DFT results

rVV10 run on Hf2Zr2Se7Te (space group Cm), -1% uniaxial strain along [001] finished: density of states within about 0.4 eV of the Fermi level = 0.178 states/eV per atom, energy relative to the unstrained cell = 0.799 meV/atom, uniaxial stress, positive in tension = -0.930 GPa
hybrid DFT (HSE06) run on Ba6N6ORe2 (space group R-3), under biaxial strain of +0.8% in the (0001) plane finished: density of states within about 0.4 eV of the Fermi level = 0.387 states/eV per atom, largest spin moment on one atom = 0.094 μB